## Rb3Li(SeO3)2 in P-3m1
r2SCAN meta-GGA results
heat of formation: -1.55 eV per atom

## LiPdO2 in P-1
r²SCAN with spin–orbit coupling results
valence-band spin splitting: 0.00 meV
valence-band spin-splitting strength α_v: 0.00 eV Å
SOC-induced conduction-band spin splitting: 0.00 meV
coefficient α of the linear-in-k spin splitting in the conduction band: 0.00 eV Å